## ZrBaP2 (space group R-3m)
PET-OMat-S (machine-learned potential) results
bulk modulus: 72 GPa

## L21 InPd2Ti
DFT-HSE06 results
bulk modulus: 157 GPa

## Cs3RbAu2Sb2 (space group Pm)
MACE-MPA-0 (machine-learned potential) results
bulk modulus: 14 GPa

## Al2In4NSbAs4 (space group Pm)
PET-OMat-S (machine-learned potential) results
bulk modulus: 55 GPa

## Hf2InGa (space group P4/mmm)
HISS results
bulk modulus: 115 GPa

## RbH2PO3S (space group Cm)
MACE-MPA-0 (machine-learned potential) results
bulk modulus: 23 GPa

## MoPt2Ag (space group P4/mmm)
MACE-MPA-0 (machine-learned potential) results
bulk modulus: 175 GPa

## BiAuSr2O6 (space group C2/m)
DFT-PBEsol results
bulk modulus: 101 GPa

## Ru2GaAl (space group P4/mmm)
PET-OMAD-S (machine-learned potential) results
bulk modulus: 207 GPa

## BiCoS4 (space group C2/m)
rVV10 results
bulk modulus: 49 GPa

## ordered In0.8Al0.2As (space group I-4m2)
PET-OMAD-S (machine-learned potential) results
bulk modulus: 55 GPa

## OsCa2O6 (space group P-3)
SevenNet-l3i5+D3(BJ) (machine-learned potential) results
bulk modulus: 74 GPa

## ordered In0.2Al0.8P0.6As0.4 (space group Imm2)
GFN1-xTB (tight binding) results
bulk modulus: 67 GPa

## HfTe (space group P-6m2)
DFT-r2SCAN results
bulk modulus: 109 GPa

## AuPd4 (space group Immm)
PET-OMAD-S (machine-learned potential) results
bulk modulus: 178 GPa

## thortveitite-type indium disilicate
DFT-r2SCAN results
bulk modulus: 171 GPa

## CuAgLaY (space group F-43m)
PET-OMat-S (machine-learned potential) results
bulk modulus: 59 GPa

## YSc2Ga2N5 (space group R-3m)
DFT-PBEsol results
bulk modulus: 204 GPa

## YHfAu2Ge2 (space group P-3m1)
MACE-MPA-0 (machine-learned potential) results
bulk modulus: 99 GPa

## AuRb3SeS (space group R3c)
PET-OMAD-S (machine-learned potential) results
bulk modulus: 17 GPa

## CsGeSb (space group P3m1)
MACE-MPA-0 (machine-learned potential) results
bulk modulus: 32 GPa

## GaVO4 (space group Cmcm)
PET-OMAD-S (machine-learned potential) results
bulk modulus: 99 GPa

## Hg4Mg2Se5S (space group Cm)
PET-OMat-S (machine-learned potential) results
bulk modulus: 44 GPa

## GaPd2AlSr (space group I-4m2)
DFT-PBEsol results
bulk modulus: 83 GPa